Compound	Case	Functional	Remark	¹⁷O isotropic hyperfine coupling constant [MHz]	Axial component of the ¹⁷O hyperfine tensor, (A∥ − A_iso)/2 [MHz]	C_Q(¹⁷O) [MHz]	N↑ − N↓ in the atom's Voronoi cell [electrons]
α-quartz SiO₂	N-Mg pair (N_O–Mg_Si), charge +2, spin 1/2, about C1 symmetry, nucleus: O with 1 N at 1.47 Å, 1 Si at 1.70 Å and 1 Mg at 2.00 Å, 1.47 Å from the atom with the most spin	DD-PBE0 on HSE06 geometries	-	-7.36	-10.8	-10.8	0.043
baddeleyite-type HfO₂	H-Mg pair (Hᵢ–Mg_Hf), charge 0, spin 1/2, about C1 symmetry, nucleus: O with 2 Hf at 2.06 to 2.10 Å and 1 O at 2.34 Å, with the most spin	PBEsol on HSE06 geometries	this charge is never the stable one	-25.2	-81.5	-8.85	0.538